r²SCAN predicts that ThCr2Si2-type Co₂BaAs₂ has a magnetic moment of 0.0 μB/atom.
r2SCAN+U predicts that La2NiPtO6 (P21/c) has a magnetic moment of 0.0 μB/atom.
r²SCAN gives L10 PtMn a magnetic moment of 0.0 μB/atom.
r2SCAN+U predicts that murdochite-type MnNi₆O₈ has a magnetic moment of 0.2 μB/atom.
r2SCAN+rVV10 gives Ta₂HfTe₆ (C2/m) a magnetic moment of 0.1 μB/atom.
r²SCAN gives SnRhCrO₆ (P4₂nm) a magnetic moment of 0.1 μB/atom.
r²SCAN gives Ru₃Sr₂O₁₀ (P1̄) a magnetic moment of 0.0 μB/atom.
r2SCAN+U predicts that kotoite-type Mn₃B₂O₆ has a magnetic moment of 0.0 μB/atom.